First-principles data

At the transition-state theory on r2SCAN+rVV10 level, the reaction Al-O + H2O → Al-OH + H-O of one molecule with one Al-O bond in Al₂SiO₅ with an amorphous structure (one scissile bond of 1.92 Å selected for a low-lying transition state, with 5 O around the target Al and 3 Al around the leaving O, whose other bonds are at 124° and 127° to it) (remark: not checked against measurements; a learned potential made the glass; the search is unsure in glasses with a metal; rough, as the saddle's unstable mode wasn't resolved; a higher saddle may lie on the way; no tunnelling or back reaction) shows a log10 rate coefficient (s⁻¹, molecule already at the bond, 400 °C) of 9.2, a log₁₀ of the pseudo-first-order rate constant per bond in s⁻¹, in equilibrium with gas at 1 bar and 400 °C of 9.2, a log10 rate coefficient (s⁻¹, molecule already at the bond, 900 °C) of 10.7 and a log₁₀ of the pseudo-first-order rate constant per bond in s⁻¹, in equilibrium with gas at 1 bar and 900 °C of 9.7.
According to r2SCAN+rVV10, (V, N)-codoped HfO₂ in the antipolar Pbca structure (12.5% cation and 6.25% anion substitution, respectively) (zero stress, one Hf₂₈V₄O₆₀N₄ special quasirandom structure (SQS)) has an ECN of V of 3.7, a d_mean(V), bond length of 1.852 Å, an ECN of Hf of 6.8, a d_mean(Hf), bond length of 2.129 Å, an ECN of O of 3.4 and a d_mean(O), bond length of 2.119 Å.
At the rev-vdW-DF2 level, the reaction CH4* → CH3* + H* on Al-terminated RuAl(100) (remark: this method missed its lab check) shows an activation energy (Ea) relative to the adsorbed reactant state of 1.49 eV and a transition-state level on the energy profile, with the gas-phase reactant as zero of 1.38 eV.
According to LDA, wurtzite MgO with 6 Be for Mg in 16 formula units (relaxed to zero stress, lowest-energy configuration sampled) (remark: not checked against measurements; the rock-salt cell is probably only metastable; the rock-salt cell is far from its ideal form; the wurtzite cell's phonons weren't tested) has an energy relative to the rock-salt phase of -75.8 meV per formula unit.